Simulation summary

With r2SCAN+rVV10, we obtain for BiSbTe3 (space group Cm) a calculated Eg of 0.3 eV. Calculations on PtPdNi2 (space group P4mm) with r²SCAN yield a calculated Eg of 0.0 eV. With PBEsol, we obtain for Sn3Se2Te (space group Immm) a calculated Eg of 0.0 eV. Calculations on ordered LiTa0.5Nb0.5O3 (space group R-3) with PBE+U yield a calculated Eg of 2.7 eV. As measured, unstrained MgSiO3 (enstatite, Pbca) has a band gap of 8.8 eV (300 K, normal-incidence specular reflectance). With HSE06@PBE, we obtain for MgSiO3 (magnesium metasilicate) (space group R32) (+1.2% [1-100] uniaxial strain) a calculated Eg of 6.7 eV. Calculations on a 2D slab of ordered TiSnTe0.5S1.5Se2 with PBEsol yield a calculated Eg of 0.0 eV. Calculations on La2AgGaSb4 (space group P-4m2) with LAK yield a calculated Eg of 0.0 eV. Experimentally, unstrained HfO2 (amorphous) has a band gap of 5.7 eV (electron energy loss spectroscopy). With GW (G0W0 from PBE), we obtain for t-hafnium oxide (-1% [001] uniaxial strain) a calculated Eg of 6.1 eV. Calculations on eta-Zr4Ru2N (at 16 gigapascals) with WC yield a calculated Eg of 0.0 eV. With r²SCAN, we obtain for HfTa3O8 (space group Pmmm) (-4.5% [010] uniaxial strain) a calculated Eg of 0.0 eV. Experiment gives unstrained Sb (amorphous) a band gap of 0.1 eV. With PBE, we obtain for rhombohedral antimony (space group R-3m) (ε_biax = +1% in the (0001) plane) a calculated Eg of 0.0 eV. Calculations on K2NaInAs2 (space group Ibam) with LDA yield a calculated Eg of 0.4 eV.